Computed values

B19 MoRh, +2.4% uniaxial deformation along [010], cell otherwise fixed
functional: WC
electronic density of states near the Fermi level (within about 0.2 eV): 0.798 states/eV per atom
mean magnitude of the group velocity on the Fermi surface: 4.947 10⁵ m/s
uniaxial normal stress (compression negative): 11.97 GPa

FeCo2AlC (P4/mmm), (100) plane strained biaxially by +1%
functional: HSE06
electronic density of states near the Fermi level (within about 0.2 eV): 0.076 states/eV per atom
spin polarisation in the vicinity of the Fermi level: 47.93 %
highest spin moment of any atom: 2.619 μ_B

VSSe (P63mc)
functional: rVV10
electronic density of states near the Fermi level (within about 0.2 eV): 0.505 states/eV per atom
spin polarisation in the vicinity of the Fermi level: 1.55 %
highest spin moment of any atom: 0.765 μ_B

Pd3InC (Pm-3m)
functional: HSE06
electronic density of states near the Fermi level (within about 0.2 eV): 0.280 states/eV per atom

Zr2PdAuCu2In2 (P-4m2)
functional: PBEsol
electronic density of states near the Fermi level (within about 0.2 eV): 0.221 states/eV per atom
modulus of rigidity (Hill average): 41.69 GPa
E_Hill: 113.9 GPa
single-crystal elastic constant C11: 221.9 GPa
single-crystal elastic constant C12: 72.70 GPa
single-crystal elastic constant C13: 132.6 GPa

hR24-WB3
functional: r²SCAN+rVV10
electronic density of states near the Fermi level (within about 0.2 eV): 0.099 states/eV per atom

TiPTe (Immm), on the lattice of TiPSe
functional: HISS+SOC
electronic density of states near the Fermi level (within about 0.2 eV): 0.072 states/eV per atom

AgCuZn2 (P63/mmc), with the lattice vectors of MgCuZn2
functional: r2SCAN
electronic density of states near the Fermi level (within about 0.2 eV): 0.350 states/eV per atom